Calculated properties

| Crystal | Symmetry | System | Functional | Result |
|---|---|---|---|---|
| rhombohedral Cu4SrAs2 | R-3m | - | r2SCAN+rVV10 | mass density 7.04 g cm⁻³; formation energy with respect to competing phases 30 meV per atom; cohesive energy per atom 3.93 eV/atom; electronic density of states at the Fermi level N(E_F) 0.22 per eV per atom |
| tetragonal AlGaCdSe4 | I-4 | - | HSE | total magnetic moment per atom 0.0 Bohr magnetons per atom |
| monoclinic ThCu2Ba2Se5 | C2/m | - | Boltzmann equation in r2SCAN+rVV10 | wave-like tunneling fraction of the lattice thermal conductivity at room temperature from r2SCAN with van der Waals corrections 6.42 %; κ_L anisotropy (max/min) at room temperature from the r²SCAN phonon BTE 1.76; lattice contribution to the thermal conductivity along the least conducting axis at room temperature, calculated by solving the BTE with the r²SCAN functional 1.45 W/(m·K); mean phonon Γ/ω (r2SCAN+vdW, 300 K) 2.6 %; average κ_L at room temperature (BTE, r2SCAN) 1.84 W/(m·K) |
| cubic MgK4I6 | Im-3m | - | r2SCAN+rVV10 | total magnetic moment per atom 0.0 Bohr magnetons per atom |
| hexagonal Ta2CaN3 | P63/mcm | (0001)-oriented surface | r²SCAN | work function 2.7 eV |
| orthorhombic ScYSe3 | Cmcm | - | r²SCAN | ion-clamped dielectric constant (r²SCAN) 8.88 |
| delafossite copper indium oxide | - | - | HSE | static dielectric constant κ 8 |
| hexagonal Pb3Lu5 | P63/mcm | - | r²SCAN | volume 27 Å³ per atom |